V_O in TiN(001)/a-SiO2/TiN(001) with 1.7×10¹⁴ cm⁻² extra O, in a-SiO2, 3.8 Å from the outermost atomic plane of the electrode at interface 2, coordinated by 2 Si, 8.6×10¹³ cm⁻²
functional: DFT-r2SCAN
remark: one site in one model; not checked against measurements
formation energy at the electrode's Fermi level (against O2 molecules): 5.01 eV
scavenging energy to move this site's O into the electrode (negative if favourable) (on an inner site of the electrode's N, which is pushed towards the interface or into it): 3.13 eV
scavenging energy to move this site's O into the electrode (negative if favourable) (in a vacancy of N that the electrode already has): 0.32 eV
energy to move this site's O to the nearer interface (negative if favourable): 0.72 eV

interstitial H in a stack of orthorhombic Hf0.5Zr0.5O2 between TiN(111) electrodes, 1.8 Å from the electrode's outer plane at interface 1, 6.3×10¹³ per cm²
functional: DFT-HSE06
remark: one site in one model; run without spin; not checked against measurements
formation energy at the electrode's Fermi level (against H2 molecules): -1.01 eV

Al on Hf's site in a stack of monoclinic HfO2(010) between TiN(001) electrodes, interface #1, 5.7 Å from the electrode's outermost atomic layer, in the monoclinic phase of HfO2, CN = 6 (O), 9.4×10¹³/cm²
functional: DFT-HSE06
remark: one site in one model; includes another atom's leaving its site; includes a wider rearrangement of the stack; a hybrid's energy for a metal is a doubtful reference; not checked against measurements
formation energy at the electrode's Fermi level (against fcc Al and hcp Hf): 0.14 eV

Al on Si's site in a stack of amorphous SiO2 between W(110) electrodes with 1.8 more O per nm², 3.0 Å from the electrode's outer plane at interface 1, in the amorphous SiO2, at a site bonded to 4 O, 8.8×10¹³ per cm²
functional: DFT-r2SCAN
remark: one site in one model; includes another atom's leaving its site; includes a wider rearrangement of the stack; not checked against measurements
formation energy at the electrode's Fermi level (against fcc Al and Si): -2.13 eV

interstitial H in a stack of monoclinic ZrO2(010) between TiN(001) electrodes with 5.5 more O per nm², 4.5 Å from the electrode's outer plane at interface 1, in the monoclinic ZrO2, 9.2×10¹³ per cm²
functional: DFT-r2SCAN
remark: one site in one model; only one void was searched; not checked against measurements
formation energy at the electrode's Fermi level (against H2 molecules): 0.39 eV

V_O in TaN(001)/a-HfO2/TaN(001) with 4.8×10¹⁴ cm⁻² extra O, in a-HfO2, 6.1 Å from the outermost atomic plane of the electrode at interface 2, coordinated by 3 Hf, 8.0×10¹³ cm⁻²
functional: LAK
remark: one site in one model; includes a wider rearrangement of the stack; a lone defect's would differ; not checked against measurements
formation energy at the electrode's Fermi level (against O2 molecules): 4.96 eV
scavenging energy to move this site's O into the electrode (negative if favourable) (in a vacancy of N that the electrode already has): 3.32 eV
energy to move this site's O to the nearer interface (negative if favourable): 2.07 eV

interstitial F in a stack of amorphous SiO2 between Mo(110) electrodes with 1.8 more O per nm², 5.7 Å from the electrode's outer plane at interface 1, in the amorphous SiO2, 8.9×10¹³ per cm²
functional: DFT-r2SCAN
remark: one site in one model; includes a wider rearrangement of the stack; only one void was searched; not checked against measurements
formation energy at the electrode's Fermi level (against F2 molecules): -4.29 eV

Ti on Hf's site in a stack of amorphous HfO2 between Ti3AlC(001) electrodes, 2.2 Å from the electrode's outer plane at interface 1, at a site bonded to 1 Al + 5 O, 7.2×10¹³ per cm²
functional: DFT-PBEsol
remark: one site in one model; includes a wider rearrangement of the stack; not checked against measurements
formation energy at the electrode's Fermi level (against hcp Ti and hcp Hf): 0.84 eV

O-vacancy defect in a sandwich of Ru(0001), amorphous HfO2 and Ru(0001), in a-HfO2, 3.3 Å from the outermost atomic plane of the electrode at interface 2, coordinated by 3 Hf, 10.5×10¹³ cm⁻²
functional: DFT-r2SCAN
remark: one site in one model; not checked against measurements
formation energy at the electrode's Fermi level (against O2 molecules): 4.49 eV
scavenging energy to move this site's O into the electrode (negative if favourable) (between the electrode's inner atoms): 5.41 eV
energy to move this site's O to the nearer interface (negative if favourable): 1.22 eV

Si substituting for Mo in an amorphous Al2O3 capacitor with Mo(110) electrodes and 6.2 additional O atoms per nm², in the interfacial atomic layer of the electrode at interface 1, 6 Mo and 3 O nearest neighbours, areal density 8.9×10¹³ cm⁻²
functional: LAK
remark: one site in one model; not checked against measurements
formation energy at the electrode's Fermi level (against Si and bcc Mo): -0.01 eV

F on O's site in a stack of amorphous SiO2 between Pt(111) electrodes, 2.2 Å from the electrode's outer plane at interface 1, at a site bonded to 2 Pt + 1 Si, 9.9×10¹³ per cm²
functional: DFT-PBEsol
remark: one site in one model; includes a wider rearrangement of the stack; not checked against measurements
formation energy at the electrode's Fermi level (against F2 molecules and O2 molecules): -1.24 eV

oxygen interstitial in an amorphous HfO2 capacitor stack with W(110) electrodes, 3.4 Å into the electrode, measured from interface 1, 8.8×10¹³/cm²
functional: DFT-PBEsol
remark: one site in one model; includes a wider rearrangement of the stack; not checked against measurements
formation energy at the electrode's Fermi level (against O2 molecules): -0.09 eV